First-principles data

* a-InGaZnO₄ cooled at a rate of 270 × 10¹² K/s, O atom (bonded to 1 In and 2 Ga; 3.44 Å from the defect) at an O vacancy holding two H (charge +2; as one H on metal and a hydroxyl; the missing O was bonded to 2 In and 2 Zn; nearest metals Zn at 1.7 Å, Zn at 1.9 Å, In at 2.9 Å, In at 3.4 Å and Ga at 3.5 Å): LAK on r2SCAN geometries (remark: such values missed their lab check; a learned potential made the glass; includes a lasting rearrangement of the glass) quadrupole coupling C_Q of ¹⁷O 4.06 MHz
* amorphous In-Ga-Zn oxide (In:Ga:Zn = 3:1:2), O atom (bonded to 1 In, 1 Ga and 2 Zn; 3.01 Å from the defect) at an O vacancy holding one H (charge -1; as H on metal; the missing O was bonded to 2 In and 2 Zn; nearest metals In at 1.3 Å, In at 1.7 Å, In at 2.8 Å, Zn at 3.8 Å and Ga at 3.8 Å): LAK on r2SCAN geometries (remark: such values missed their lab check; a learned potential made the glass; metals trap two of the electrons, and in HSE06 such forms are almost never as stable as charge +1) quadrupole coupling C_Q of ¹⁷O -2.54 MHz
* a-In₂O₃, O atom (bonded to 4 In; to 3 In without the defect; 2.47 Å from the defect) at interstitial H (charge -1; as H on metal; nearest metals In at 1.9 Å, In at 1.9 Å, In at 2.6 Å, In at 2.6 Å and In at 3.8 Å): DFT-r2SCAN (remark: such values missed their lab check; a learned potential made the glass; usually not the lowest form at this charge) quadrupole coupling C_Q of ¹⁷O -2.46 MHz, field-gradient asymmetry η 0.68
* non-crystalline In–Ga–Zn oxide with [In]:[Ga]:[Zn] = 3:1:1, O atom (bonded to 1 In and 2 Ga; 3.60 Å from the defect) at interstitial H (charge -1; as a hydroxyl; nearest metals In at 2.7 Å, In at 2.7 Å, In at 3.0 Å, In at 3.3 Å and In at 3.5 Å): HSE06 on r2SCAN geometries (remark: such values missed their lab check; a learned potential made the glass; it may ionize in a larger cell; metals trap two of the electrons, and in HSE06 such forms are almost never as stable as charge +1) quadrupole coupling C_Q of ¹⁷O 4.96 MHz
* a-Ga₂O₃, O atom (bonded to 3 Ga; 2.60 Å from the defect) at interstitial H (charge -1; as H on metal; nearest metals Ga at 1.5 Å, Ga at 2.9 Å, Ga at 2.9 Å, Ga at 3.0 Å and Ga at 3.0 Å): LAK on r2SCAN geometries (remark: such values missed their lab check; a learned potential made the glass; usually not the lowest form at this charge; includes a lasting rearrangement of the glass) quadrupole coupling C_Q of ¹⁷O 6.26 MHz
* amorphous In-Ga-Zn oxide (In:Ga:Zn = 4:2:3), O atom (bonded to 2 In and 1 Ga; 3.29 Å from the defect) at interstitial H (charge -1; as H on metal; nearest metals In at 2.0 Å, In at 2.0 Å, In at 2.3 Å, Zn at 3.0 Å and Zn at 3.0 Å): HSE06 on r2SCAN geometries (remark: such values missed their lab check; a learned potential made the glass; usually not the lowest form at this charge; includes a lasting rearrangement of the glass) quadrupole coupling C_Q of ¹⁷O 4.52 MHz
* a-In-Ga-O (cation ratio In:Ga = 3:1), O atom (bonded to 4 In at 2.13 to 2.40 Å), quenched, defect-free, sample ID 1: DFT-r2SCAN (remark: such values missed their lab check; a learned potential made the glass; the sign means little, as η is near 1) quadrupole coupling C_Q of ¹⁷O 2.30 MHz, field-gradient asymmetry η 0.98
* a-In-Ga-O (cation ratio In:Ga = 2:1), O atom (bonded to 2 In and 1 Ga at 1.98 to 2.14 Å), quenched, defect-free, sample ID 2: LAK on r2SCAN geometries (remark: such values missed their lab check; a learned potential made the glass) quadrupole coupling C_Q of ¹⁷O 3.91 MHz